{"formula": "Ca2H3I", "sg": "#164", "xc": "r²SCAN", "electron effective mass m* [m₀]": 0.75}
{"formula": "Pt7Ni2Ca3", "sg": "#166", "xc": "r²SCAN", "remark": "metallic, and in good metals electrons carry most of the heat", "B/G": 2.32, "compressional wave velocity [km s⁻¹]": 4.37, "speed of sound (transverse waves) [km s⁻¹]": 2.28, "average acoustic velocity [km s⁻¹]": 2.56, "Debye characteristic temperature [K]": 293, "minimum lattice thermal conductivity κ_min [W m-1 K-1]": 0.74}
{"formula": "UCe2Na2S6", "sg": "#12", "xc": "r²SCAN+rVV10", "NV (300 K) [cm⁻³]": 1.3e+21, "valence-band separation Ev1 − Ev2 within the VBM spin channel [eV]": 0.00, "absolute energy difference between the majority- and minority-spin VBMs [eV]": 0.59}
{"formula": "NpU3Rb2O12", "sg": "#12", "xc": "r²SCAN+U", "magnetic polarization J [T]": 0.033}
{"formula": "Ir2RuTi", "sg": "#123", "xc": "r²SCAN", "average volume per atom [Å³ per atom]": 14.2}
{"formula": "V3Mn2Te8", "sg": "#12", "xc": "r²SCAN+rVV10", "Mn-3d N(EF) per eV per Mn atom": 0.15, "V-3d N(EF) per eV per V atom": 0.97, "Te-5s N(EF) per eV per Te atom": 0.011, "Te-5p N(EF) per eV per Te atom": 0.31}
{"formula": "ScBiS3", "sg": "#161", "xc": "r²SCAN", "B/G": 2.39, "compressional wave velocity [km s⁻¹]": 4.50, "speed of sound (transverse waves) [km s⁻¹]": 2.33, "average acoustic velocity [km s⁻¹]": 2.61, "Debye characteristic temperature [K]": 269, "minimum lattice thermal conductivity κ_min [W m-1 K-1]": 0.61}
{"formula": "ZnTiHf2N", "sg": "#123", "xc": "r²SCAN", "average volume per atom [Å³ per atom]": 15.7}
{"formula": "U3AcRb4Te8", "sg": "#166", "xc": "r²SCAN+rVV10", "opposite-spin valence band edge below the VBM [eV]": 1.55, "E_CBM(opposite spin) − E_CBM [eV]": 0.35}
{"formula": "Mo5WNb6", "sg": "#71", "xc": "r²SCAN", "ε2^inter(0.5 eV)": 51, "ε2^inter(0.75 eV)": 32, "ε2^inter(1 eV)": 27, "ε2^inter(1.25 eV)": 28, "ε2^inter(1.5 eV)": 28, "ε2^inter(2 eV)": 19}
{"formula": "AuCu2SiS4", "sg": "#121", "xc": "r²SCAN", "reflectance at a wavelength of 450 nm [%]": 23, "reflectance at a wavelength of 550 nm [%]": 17, "reflectance at a wavelength of 633 nm [%]": 13, "reflectance at a wavelength of 650 nm [%]": 12}
{"formula": "Bi2MgSc", "sg": "#160", "xc": "r²SCAN+rVV10", "ε2^inter(3 eV)": 13, "ε2^inter(5 eV)": 7.9}
{"formula": "GaTi6C", "sg": "#148", "xc": "r²SCAN", "per-atom electron population of the occupied C(2p) states": 3.4, "occupied C 2p band centre relative to EF [eV]": -3.76}
{"formula": "C7H4AsF7N4S3", "sg": "P-1", "xc": "r²SCAN+rVV10 shifted to the HSE06 gap", "refractive index n (λ → ∞)": 1.93, "ε∞": 3.71, "refractive index n (λ = 589 nm)": 2.09, "long-wavelength birefringence": 0.661, "Δn(589 nm)": 0.904, "direct absorption edge (α = 1 μm⁻¹) [eV]": 2.64}
{"formula": "VTi2Te4", "sg": "#12", "xc": "r²SCAN+rVV10", "net magnetic moment μ [Bohr magnetons per atom]": 0.14}
{"formula": "BiSeBr", "sg": "#62", "xc": "r²SCAN+rVV10 shifted to the HSE06 gap", "computed absorption onset energy minus bandgap [eV]": 0.20, "direct absorption edge (α = 10 μm⁻¹) [eV]": 3.01, "direct absorption coefficient at 589 nm [per μm]": 0.00, "ideal solar cell efficiency for a 0.5 μm thick absorber with direct absorption only [%]": 12.7}